gaseous IrF4I2 / PW6B95-D3(BJ)//ωB97X-D3(BJ) (remark: the doublet is spin-contaminated, so the true gap may be twice this; a species has a lower, rearranged form; strong spin-orbit coupling is left out) / doublet-minus-quartet energy 16.3 kJ mol⁻¹
monoclinic ZrO2 (P21/c), Ir on Zr's site, charge -2, spin 1/2, about C1 symmetry, nucleus: Zr with 7 O at 2.03 to 2.29 Å, 3.81 Å from the atom with the most spin / r²SCAN on HSE06 geometries (remark: hardly checked against measurements for such a metal; this charge is never the stable one; the isotropic part is numerically unsure by about 3 MHz; the isotropic part lacks core polarization; in a test radical the isotropic part was over 25% off the all-electron value) / isotropic hyperfine parameter a for zirconium-91 4.24 MHz
MoO2I2(ads) → MoOI2(ads) + O(ads) on Mo(110) at an Al precoverage of 14.3 nm⁻², 1.12 nm² surface supercell / rev-vdW-DF2 / Mo-O separation at the saddle point for the dissociating bond 3.50 angstrom / TS imaginary mode frequency with a frozen slab (absolute value) 231 cm-1 / q_ads(TS), net Bader charge -4.34 e / ZPE(TS) − ZPE(reactant state) -0.02 eV
wurtzite aluminium nitride (No. 186), complex of an Al vacancy and a S-for-N substitution (V_Al–S_N), charge -1, spin 1/2, about C1 symmetry, nucleus: N with 3 Al at 1.87 to 1.89 Å, with the most spin / DD-PBE0 on HSE06 geometries / a_iso(¹⁴N) 29.9 MHz / ¹⁴N anisotropic hyperfine constant b (A∥ = a + 2b) 37.6 MHz / ¹⁴N NQCC 5.40 MHz / net unpaired spin inside the atomic Voronoi polyhedron 0.821 electrons
initially bare GaN(10-10), after adsorbing 4.1 Cl per nm², 0.99 nm² cell / rev-vdW-DF2//r²SCAN+rVV10 / vacuum-level shift ΔE_vac from the unmodified surface, with the slab-interior potential as reference 0.83 eV
diamond(111) fully terminated by H, one H per top-layer C atom, ordered monolayer of the alkene C8H8 (C-H* + R-CH=CH2 → C-CH2CH2R*, R = phenyl) / BEEF-vdW on rev-vdW-DF2 geometries (remark: not checked against measurements; a small difference, which magnifies errors) / reaction energy per additional molecule as coverage goes from 3.65 to 4.56 nm⁻² (negative if favourable) -0.3 eV / reaction energy per additional molecule as coverage goes from 4.56 to 5.21 nm⁻² (negative if favourable) 4.3 eV
β-Si3N4 (P63/m), Al on Si's site next to Si on N's site, on the N site with 3 Si neighbours at a mean 1.74 Å, net spin 0 μB at charge 0 and 1 μB at charge -1, in a metastable form at charge 0 / HSE06 hybrid DFT (remark: one charge is never the lowest (negative U); the pair isn't bound at some charges) / generalised configuration coordinate offset ΔQ between the 0 and -1 charge states 2.70 amu^½ Å / maximum displacement of any atom between the q = 0 and q = -1 geometries 0.35 angstrom
ordered Mg0.5Zn0.5Se (No. 115), P-for-Mg substitution (P_Mg), atomically ordered alloy / G₀W₀@r²SCAN + r²SCAN+rVV10 relaxation energies (remark: the host's gap may be too narrow; not converged with the cell's size; not checked against measurements) / charge-state transition level (0/+1) referenced to the VBM 2.13 eV / charge-state transition level (-1/0) referenced to the VBM 2.75 eV
Ge(100)-p(2×2) + 9.4 S/nm², adsorbed on the bare buckled-dimer surface, reaction H2S(g) → S(surface) + H2(g), surface unit cell of 1.28 nm² / RPBE//r²SCAN+rVV10 (remark: r2SCAN+rVV10 missed its lab check on metals; a rebuilt layer, which a real surface needn't reach) / coverage-averaged reaction energy, 0 → this coverage -0.42 eV
adsorbate-free Ru(0001), band of the scissor of CH2 bonded to C and S (one mode per cell) at the reacting site after the step EtSH → SEt* + H* (EtSH dissociates at a bond to H), 1.0 nm² supercell / DFT (PBEsol) (remark: not checked against measurements; the product may have lower forms) / IR intensity per cell with the field normal to the surface 1.0 km/mol
baddeleyite-type hafnium(IV) oxide, P interstitial defect (P_i), charge state +3, free-carrier scattering neglected, defect concentration 1 × 10²⁰ cm⁻³, directionally averaged / PBEsol (partly with r²SCAN force constants) + T-matrix and Boltzmann transport (remark: the same calculation in r2SCAN missed its lab check on dopants that give free carriers; the defect's scattering is probably a little low; the host's anharmonic force constants fit less well than usual) / κ_ph at room temperature for a 20 nm phonon-boundary scattering length 4.20 W/(m·K) / κ_ph at room temperature for a 100 nm phonon-boundary scattering length 6.19 W/(m·K) / κ_ph at room temperature for a 1000 nm phonon-boundary scattering length 8.60 W/(m·K)
amorphous SiO2 with 4.1 OH per nm², reaction (O)2BCl* + H2O → (O)2B(OH)* + HCl (co-reactant's ligand exchange; following O-H* + BCl3 → O-BCl2* + HCl and then O-H* + O-BCl2* → (O)2BCl* + HCl; the grafted B is bonded to two O of the surface), 1.45 nm² cell / r²SCAN+rVV10 (remark: one patch of a glass that a learned potential made) / ZPE(TS) − ZPE(adsorbed reactants) -0.09 eV / ΔE_ZPE of the TS, referenced to infinitely separated reactants 0.05 eV / zero-point energy correction to the adsorption energy before reaction 0.15 eV / zero-point energy correction to the reaction energy (separated reactants to separated products) 0.00 eV
the reaction AlH(iPr-amd)* → Al(iPr-amd)* + H* on Al-terminated NiAl(100), iPr-amd: N,N'-diisopropylacetamidinate / RPBE//rev-vdW-DF2 (remark: this method puts whole depositions too far uphill) / surface reaction energy ΔE, each adsorbate in its own cell 0.12 eV
amorphous mixed oxide of indium, gallium and zinc in the atomic proportions 3:1:1, Ga atom (neighbours O at 1.80, 1.80, 1.84 and 1.88 Å; nearest metal Ga at 2.92 Å; 2.58 Å from the defect) at interstitial H (charge +1; as a hydroxyl; nearest metals In at 2.5 Å, Ga at 2.6 Å, Zn at 2.6 Å, In at 2.6 Å and In at 2.7 Å) / LAK on r²SCAN geometries (remark: such values missed their lab check; a learned potential made the glass) / ⁷¹Ga C_Q -26.6 MHz / quadrupolar asymmetry parameter η_Q 0.65
BHOC(CH3)(CHC(CH3)(O))* → BH* + acac* on Ir(100), acac: acetylacetonate / optB88-vdW//rev-vdW-DF2 (remark: the same calculation in rev-vdW-DF2 missed its lab check) / forward barrier E_a,fwd, referenced to the adsorbed reactant 0.76 eV
amorphous Ga2O3, Ga atom (bonded to 4 O; 3.43 Å from the defect) (the lower in coupling of 2 such) at an O vacancy with one H 2.4 Å away (charge -1; as H on metal; the missing O was bonded to 4 Ga; the metals nearest to the vacant site are Ga at 1.2 Å, Ga at 1.5 Å, Ga at 3.2 Å, Ga at 3.4 Å and Ga at 3.4 Å) / r2SCAN meta-GGA (remark: such values missed their lab check; a learned potential made the glass; metals trap two of the electrons) / ⁷¹Ga C_Q -25.6 MHz / quadrupolar asymmetry parameter η_Q 0.51
excess oxygen atom in a-Ni55W45, model-averaged, half filling of the ground-state site, ideal triplet O2 gas / r2SCAN meta-GGA (remark: not checked against measurements; the glass itself settled at a site, which makes this unsure; a cell of the glass isn't fully settled; a most stable site has a host atom moved to another place, and a lower one may have been missed; a learned potential made the glass) / lg(p_gas/bar) at 25 °C -70.9 / lg(p_gas/bar) at 100 °C -54.8 / lg(p_gas/bar) at 400 °C -26.3
Si(111) with a single hydrogen atom chemisorbed on each first-layer silicon atom, etch step (*Si)3Si(CH3) + H2O(g) → (*Si)2Si(CH3)(OH) + *SiH (H2O breaking the Si-Si back bond), 1.15 nm² supercell / HSE06-D3(BJ)//r²SCAN+rVV10 with a ωB97M-V cluster correction (remark: r2SCAN+rVV10 missed its lab check on barriers) / activation barrier relative to the adsorbed reactants 2.16 eV / ΔE_TS vs. isolated reactants 2.05 eV / reverse activation barrier 1.86 eV
a-In-Ga-O (cation ratio In:Ga = 2:1), O atom (bonded to 2 In and 2 Ga; 2.72 Å from the defect) at an O vacancy (charge 0; the missing O was bonded to 2 In and 2 Ga; nearest metals Ga at 1.6 Å, In at 2.1 Å, Ga at 2.2 Å, In at 2.4 Å and Ga at 3.4 Å) / r2SCAN meta-GGA (remark: not checked against measurements; a learned potential made the glass; the structure isn't a minimum in HSE06; with the core hole its sign may differ) / initial-state chemical shift of the O 1s binding energy from its mean in the defect-free film 0.15 eV / O 1s BE shift (initial state only, same atom, defective minus pristine) 0.14 eV
interstitial Bi solute atom in hydrogen-containing amorphous silicon nitride (SiN:H, 20% H), defect charge +3, E_F at mid-gap, mean over cells (lowest-energy site in each) / DD-PBE0 on r²SCAN geometries (remark: not checked against measurements; the glass is a bond-switching model; the guest binds to a flaw of the glass in some cells) / E_sol vs. isolated Bi atom 2.87 eV
amorphous mixed oxide of indium, gallium and zinc in the atomic proportions 1:2:1, Ga atom (bonded to 4 O; 2.54 Å from the defect) at interstitial H (charge -1; as a hydroxyl; nearest metals Ga at 2.5 Å, Ga at 2.5 Å, Ga at 2.8 Å, In at 2.8 Å and In at 3.0 Å) / r2SCAN meta-GGA (remark: such values missed their lab check; a learned potential made the glass; it may ionize in a larger cell; metals trap two of the electrons, and in HSE06 such forms are almost never as stable as charge +1; includes a lasting rearrangement of the glass) / ⁷¹Ga C_Q -10.1 MHz / quadrupolar asymmetry parameter η_Q 0.43
the reactant complex of the gas-phase protolysis Hf(NH2)2Cl2 + NH3 → Hf(NH2)3Cl + HCl, singlet / ωB97X-D3(BJ) / H–Cl distance (bond formed in the reaction) 3.14 angstrom / MBO of the H–Cl bond that forms in the reaction 0.00
zinc-blende aluminium arsenide (No. 216), Ti-for-Al substitution (Ti_Al), μ_tot(q = +1) = 0 μB, μ_tot(q = 0) = 1 μB / DD-r²SCAN + one-dimensional multiphonon theory with HSE06 coupling (remark: other routes probably dominate; such values missed their lab check badly, and real capture can be far faster) / direct non-radiative multiphonon capture cross-section for holes at room temperature, defect initially in charge state 0 7.8e-24 cm²
amorphous mixed oxide of indium, gallium and zinc in the atomic proportions 3:2:1, In atom (with a share of the trapped electrons; neighbours O at 2.08, 2.13 and 2.18 Å; nearest metal In at 2.95 Å; 4.0 Å from the defect) at an O vacancy holding one H (charge -1; as H on metal; the missing O was bonded to 2 In, 1 Ga and 1 Zn; nearest metals Ga at 1.9 Å, Zn at 2.1 Å, In at 2.2 Å, In at 2.4 Å and In at 3.6 Å) / LAK on r²SCAN geometries (remark: such values missed their lab check, which had only other elements; a learned potential made the glass; it may ionize in a larger cell; metals trap two of the electrons, and in HSE06 such forms are almost never as stable as charge +1) / ¹¹⁵In quadrupole coupling C_Q (eQV_zz/h) -188 MHz / quadrupolar asymmetry parameter η_Q 0.85